SiH2/a-Al2O3 with 7.2 surface OH groups per nm², molecular adsorption, coverage 0.90 nm⁻² / HSE06-D3//r²SCAN+rVV10 (remark: not checked against measurements; one small patch, and a learned potential made the glass; the surface is metastable, as it has a lower form; at best metastable, as a reacted form is lower in r2SCAN+rVV10; a bond of the surface opens) / adsorption energy (negative if bound) -2.22 eV
SiMe3(NMe2) adsorbed on amorphous SiO2 with 4.1 OH per nm², coverage 0.69 per nm², intact / rev-vdW-DF2//r²SCAN+rVV10 (remark: the same calculation in r2SCAN+rVV10 missed its lab check; one small patch, and a learned potential made the glass; the surface is metastable, as it has a lower form) / adsorption energy (negative if bound) -1.07 eV
EtSH adsorbed on β-Si3N4(0001) with 6.0 OH and 6.0 NH per nm², molecular adsorption, coverage 0.67 nm⁻² / CCSD(T)-corrected RPA+rSE//r²SCAN+rVV10 (remark: not checked against measurements; the surface is metastable, as it has a lower form) / adsorption energy (negative if bound) -0.46 eV
H2S adsorbed on bare Si(111), with adatoms and rest atoms (2×2), coverage 0.65 per nm², intact / rev-vdW-DF2//r²SCAN+rVV10 (remark: the same calculation in r2SCAN+rVV10 missed its lab check; at best metastable, as a reacted form is lower in r2SCAN+rVV10) / adsorption energy (negative if bound) -0.34 eV
AlMe2Cl adsorbed on Ge(100)-(2×1), with one SH and one H on each dimer, and every SH on the same side of the row, coverage 0.78 per nm², intact / rev-vdW-DF2//r²SCAN+rVV10 (remark: not checked against measurements; counts from the monomer, though the vapour can be largely dimers) / adsorption energy (negative if bound) -0.93 eV
Ru(tmm)(CO)3 adsorbed on Ru/Si-terminated CsCl-type RuSi(110), tmm: trimethylenemethane / optB88-vdW//rev-vdW-DF2 (remark: the same calculation in rev-vdW-DF2 missed its lab check) / adsorption energy E_ads (negative = bound) -0.56 eV / energy of formation from Ru(s), CH4(g), H2O(g) and H2(g) 9.38 eV
AlMe2(OiPr) adsorbed on fluorinated wurtzite ZnO(10-10), with 11.9 F per nm², molecular adsorption, coverage 0.75 nm⁻² / rev-vdW-DF2//r²SCAN+rVV10 (remark: not checked against measurements; counts from the monomer, though the vapour can be largely dimers; the surface is metastable, as it has a lower form; at best metastable, as a reacted form is lower in r2SCAN+rVV10; a bond of the surface opens) / adsorption energy (negative if bound) -2.21 eV
H2O2 adsorbed on Si0.5Ge0.5(100), with OH on each dimer's Si and H on its Ge, on alternate sides of the row, coverage 0.82 per nm², intact / r²SCAN+rVV10 (remark: not checked against measurements; one random arrangement of the alloy; at best metastable, as a reacted form is lower in r2SCAN+rVV10) / adsorption energy (negative if bound) -0.70 eV
thiophene adsorbed on hydroxylated anatase TiO2(001), with 4.7 terminal OH per nm², molecular adsorption, coverage 0.78 nm⁻² / ωB97M-V//r²SCAN+rVV10 (remark: not checked against measurements; the real surface's reconstruction is left out) / adsorption energy (negative if bound) -0.59 eV
(2,4-dimethylpentadienyl)(ethylcyclopentadienyl)ruthenium adsorbed on amorphous Si2N2O with 1.7 NH2, 3.4 OH and 3.4 NH per nm², molecular adsorption, coverage 0.85 nm⁻² / RPBE-D3//r²SCAN+rVV10 (remark: not checked against measurements; one small patch, and a learned potential made the glass; the surface is metastable, as it has a lower form) / adsorption energy (negative if bound) -0.95 eV
RuO4 on chlorinated monoclinic HfO2(-111) with 2.3 terminal and 6.9 bridging Cl per nm², molecular adsorption, coverage 0.76 nm⁻² / r²SCAN+rVV10 (remark: not checked against measurements) / adsorption energy (negative if bound) -0.38 eV
HCl adsorbed on OH/H2O-terminated GaN(0001), 3 OH and 1 H2O per 4 top Ga atoms, molecular adsorption, coverage 0.95 nm⁻² / ωB97M-V//r²SCAN+rVV10 (remark: not checked against measurements; the slab has an unscreened polarization field; the surface is metastable, as it has a lower form; at best metastable, as a reacted form is lower in r2SCAN+rVV10) / adsorption energy (negative if bound) -0.32 eV
AlCl adsorbed on Ir(111) / rev-vdW-DF2 (remark: this method missed its lab check) / adsorption energy E_ads (negative = bound) -3.56 eV / reaction energy of formation from solid aluminum, gaseous HCl and gaseous H2 -3.18 eV
HN(CH3)2 on Si-terminated tetragonal MoSi2(112) / r²SCAN+rVV10//rev-vdW-DF2 (remark: the same calculation in rev-vdW-DF2 missed its lab check) / adsorption energy E_ads (negative = bound) -1.57 eV / formation energy referenced to gas-phase CH4, NH3 and H2 0.54 eV
AlEt3 adsorbed on fluorinated monoclinic ZrO2(-111), with 18.0 F per nm², molecular adsorption, coverage 0.75 nm⁻² / rev-vdW-DF2//r²SCAN+rVV10 (remark: not checked against measurements; partly dissociated, with a bond stretched by over 18%; counts from the monomer, though the vapour can be largely dimers; the surface is metastable, as it has a lower form; a bond of the surface opens) / adsorption energy (negative if bound) -0.94 eV
SiH2(NHtBu)2 adsorbed on fluorinated β-Ga2O3(010), with 2.9 terminal F and 8.7 bridging F per nm², molecular adsorption, coverage 0.49 nm⁻² / r²SCAN+rVV10 (remark: not checked against measurements; the surface is metastable, as it has a lower form; at best metastable, as a reacted form is lower in r2SCAN+rVV10; a bond of the surface opens) / adsorption energy (negative if bound) -2.43 eV
HI on Mo(110) with 8.9 preadsorbed Cl atoms per nm², supercell area of 1.12 nm² / rev-vdW-DF2 (remark: this method missed its lab check on clean surfaces) / adsorption energy E_ads (negative = bound) -0.20 eV
MeSO3H adsorbed on Co(0001), with a full layer of H in fcc hollows, molecular adsorption, coverage 1.19 nm⁻² / vdW-DF2 (remark: not checked against measurements) / adsorption energy (negative if bound) -0.34 eV
RuCp2 adsorbed on Ru(0001) precovered with 3.8 NH per nm², supercell area of 1.59 nm² / RPBE//rev-vdW-DF2 (remark: the same calculation in rev-vdW-DF2 missed its lab check on clean surfaces) / adsorption energy E_ads (negative = bound) 0.14 eV
ZrCl4/a-InGaZnO4 with 6.9 surface OH groups per nm², molecular adsorption, coverage 0.86 nm⁻² / RPBE-D3//r²SCAN+rVV10 (remark: not checked against measurements; one small patch, and a learned potential made the glass; the surface is metastable, as it has a lower form; a bond of the surface opens) / adsorption energy (negative if bound) -2.40 eV
N2H4 adsorbed on hydroxylated rutile SnO2(110), with 4.7 terminal OH and 4.7 bridging OH per nm², coverage 0.78 per nm², intact / rev-vdW-DF2//r²SCAN+rVV10 (remark: not checked against measurements; depends on the slab's thickness) / adsorption energy (negative if bound) -0.68 eV
cyclo[CH2CH2CH2CH2CHCH] adsorbed on Al-terminated γ-TiAl(110) / rev-vdW-DF2 (remark: this method missed its lab check) / adsorption energy E_ads (negative = bound) -0.58 eV / reaction energy of formation from gaseous CH4 and gaseous H2 4.65 eV
C2H4 adsorbed on TiN(111), with a full layer of NH in the places of the next N, coverage 1.08 per nm², intact / rev-vdW-DF2 (remark: not checked against measurements; an idealized termination) / adsorption energy (negative if bound) -0.19 eV
CO adsorbed on Si-terminated TaSi2(10-12) / RPBE//rev-vdW-DF2 (remark: the same calculation in rev-vdW-DF2 missed its lab check) / adsorption energy E_ads (negative = bound) -1.03 eV / formation energy referenced to gas-phase CH4, H2O and H2 1.68 eV